When the reaction GeH2(g) + H* → GeH3* (insertion in a surface bond) at a surface Sn atom next to Ge on H-covered Ge(001)-2×1 (cell cross-section 2.56 nm² parallel to the surface) is calculated with r2SCAN+rVV10, the d(Ge-Sn) of the new bond, product is 2.61 Å and the d(Ge-H) of the new bond, product is 1.53 Å.